Simulation summary

r2SCAN meta-GGA gives an H atom (neighbours Ga at 2.09 Å (which has 3 O); nearest O at 2.67 and 2.75 Å; H at 0.774 Å) at an O vacancy holding two H (charge +1; as H2; the missing O was bonded to 2 In and 1 Ga; nearest metals In at 2.1 Å, Ga at 2.3 Å, In at 3.0 Å, Ga at 3.7 Å and Ga at 3.8 Å) in amorphous InGaZnO4 (remark: a learned potential made the glass; it may ionize in a larger cell; this form is never the stable one in HSE06) a local s spin magnetization inside the PAW sphere of -0.002 electrons.